When Sr2Ir3CuSb4 (P-4m2) is calculated with DFT (r2SCAN), the total DOS at the Fermi energy calculated with SOC is 0.48 per eV per atom.
We ran DFT (r2SCAN) on Sc3IrPd2 (Cmmm) and found that its total DOS at the Fermi energy calculated with SOC is 0.55 per eV per atom.
We ran DFT (r2SCAN) on Ba2HfTaO6 (Fm-3m) and found that its total DOS at the Fermi energy calculated with SOC is 0.21 per eV per atom.
We ran DFT (r2SCAN) on Ca3PaN4 (P2/c) and found that its total DOS at the Fermi energy calculated with SOC is 0.38 per eV per atom.
We ran DFT (r2SCAN) on Ta2Co3Ru (P63/mmc) and found that its total DOS at the Fermi energy calculated with SOC is 1.19 per eV per atom and its E_coh (SOC) is 5.98 eV per atom.
We ran DFT (r2SCAN) on HfZr7 (Immm) and found that its total DOS at the Fermi energy calculated with SOC is 1.01 per eV per atom and its E_coh (SOC) is 5.62 eV per atom.
We ran r²SCAN+rVV10 on MnTaTe4 (P-3m1) and found that its total DOS at the Fermi energy calculated with SOC is 0.47 per eV per atom.
When ZrPd7Sb2 (I4/mmm) is calculated with DFT (r2SCAN), the total DOS at the Fermi energy calculated with SOC is 0.31 per eV per atom.
When Sr2Pt7AlP3 (I-4m2) is calculated with DFT (r2SCAN), the total DOS at the Fermi energy calculated with SOC is 0.31 per eV per atom.
We ran DFT (r2SCAN) on Hf2V4Si3C3 (C2/c) and found that its total DOS at the Fermi energy calculated with SOC is 0.56 per eV per atom and its E_coh (SOC) is 6.31 eV per atom.
We ran DFT (r2SCAN) on Co10SnB3 (Fm-3m) and found that its total DOS at the Fermi energy calculated with SOC is 0.96 per eV per atom.
When Pd5TlAs (P4/mmm) is calculated with DFT (r2SCAN), the total DOS at the Fermi energy calculated with SOC is 0.16 per eV per atom.
When TaNiP (P21/m) is calculated with DFT (r2SCAN), the total DOS at the Fermi energy calculated with SOC is 0.49 per eV per atom and the E_coh (SOC) is 5.90 eV per atom.
When Hf2RhPd5 (Pbam) is calculated with DFT (r2SCAN), the total DOS at the Fermi energy calculated with SOC is 0.42 per eV per atom.
When BaZnBiAs (I4/mmm) is calculated with r²SCAN+rVV10, the total DOS at the Fermi energy calculated with SOC is 0.17 per eV per atom.
When PtAg3Au12 (P4/mmm) is calculated with DFT (r2SCAN), the total DOS at the Fermi energy calculated with SOC is 0.28 per eV per atom.
When Th3Ir2Ge4 (C2/m) is calculated with DFT (r2SCAN), the total DOS at the Fermi energy calculated with SOC is 0.32 per eV per atom.
When CoCuSn4 (P4/mmm) is calculated with DFT (r2SCAN), the total DOS at the Fermi energy calculated with SOC is 0.31 per eV per atom.
We ran DFT (r2SCAN) on Ag5Au4Ga (P-1) and found that its total DOS at the Fermi energy calculated with SOC is 0.27 per eV per atom.
We ran DFT (r2SCAN) on NiPt5Cu6 (Immm) and found that its total DOS at the Fermi energy calculated with SOC is 0.73 per eV per atom and its E_coh (SOC) is 4.58 eV per atom.
When AgAu4Zn3 (P4/mmm) is calculated with DFT (r2SCAN), the total DOS at the Fermi energy calculated with SOC is 0.25 per eV per atom.
We ran DFT (r2SCAN) on PaCuSi (P63/mmc) and found that its total DOS at the Fermi energy calculated with SOC is 0.42 per eV per atom.
When Ta4NiGe (I422) is calculated with DFT (r2SCAN), the total DOS at the Fermi energy calculated with SOC is 0.49 per eV per atom.
When SrAu2Al2 (P4/nmm) is calculated with DFT (r2SCAN), the total DOS at the Fermi energy calculated with SOC is 0.45 per eV per atom.